Formula, Method, Shortest interatomic distance to As at the equilibrium adsorption site (lowest in energy) [Å], had at the global-minimum site (zero at the clean surface's outermost atom) [Å], Bader partial charge at the energetically preferred site [e], "abs(μ_spin) on the adatom (Hirshfeld, lowest site) [Bohr magnetons]"
a single Ga adatom on bare InAs(110), r2SCAN+rVV10, 2.81, 0.66, 0.35, 0.19